Simulation summary

formula; system; functional; remark; free-surface segregation energy of a substitutional solute in molybdenum, segregated to the Mo fracture surface (negative if bound) [eV]
Hf at the coincidence interface of Mo(110) with TiN(001); one solute atom per 0.84 nm², matched at 12:10 surface cells, rotated by 26.2°, TiN strained by -1.9% and -4.1%; r²SCAN; "not checked against measurements; an idealized interface, with no sites tried inside the TiN; the fracture surfaces are metastable"; -0.91